DFT results

Q: What does HSE06 give for triclinic Mg3Nb2O7F [P1, No. 1] (closely spaced dopants) (remark: doubtful: it includes the strain energy of another functional's geometry)?
A: The binding energy Eb of the defect pair (negative for attraction) is 0.086 eV.

Task: estimate the LDA result for the (10-10) surface of MnGe [P6/mmm] (15.9 Å film).
Answer: net spin moment 1.08 Bohr magnetons per atom